Computed values

crystal, symmetry, system, functional, result
KCuS, Pnma, -, DFT-PBEsol, shear modulus (Hill average) 5.23 GPa; Young's modulus (Hill average) 14.37 GPa; Poisson's ratio (Hill average) 0.374; longitudinal speed of sound in a polycrystal 3.160 km/s; transverse speed of sound in a polycrystal 1.419 km/s
H2HgNCl, Pmma, +1% axial strain along [010] at fixed cross-section, GW (G0W0 from HSE06), computed band gap 5.10 eV
RbKAuAs, P21/m, -, SG4, computed band gap 0.92 eV
Hf3MoSSe5Te2, Pm, -, r²SCAN+rVV10, density 7.326 g/cm³; mean distance to the nearest neighbour 2.625 Å; lattice constant a 6.253 Å; lattice constant b 3.607 Å; lattice constant c 13.20 Å; β of the conventional cell 90.01 °
Sc2In2AlN5, R3m, external pressure of 4 GPa, PET-OMAD-S (machine-learned potential), volume 10.9 Å³ per atom
K2Li2SSe, P4mm, -, PET-OMat-S (machine-learned potential), bulk modulus 25 GPa
D022 Pd3In, -, uniaxially strained by +0.75% along [110], hybrid DFT (HSE06), computed band gap 0.00 eV
ordered Ag2Te0.5Se0.5, P4mm, -, DFT (LDA), lowest optical phonon at the zone centre (negative if imaginary) -25.59 cm⁻¹